Formula, System, Method, Remark, Average bond length of Hf [Å]
tetragonal (P42/nmc) HfO2 with Be on 3.12% of the cation sites and compensating vacancies on 1.56% of the O sites, "clamped to the polar phase's (111) plane at +2% biaxial strain, in its own lowest orientation, one quasi-random Hf31BeO63 cell", r2SCAN+rVV10, "the tetragonal cell is distorted, and is tetragonal only on average", 2.131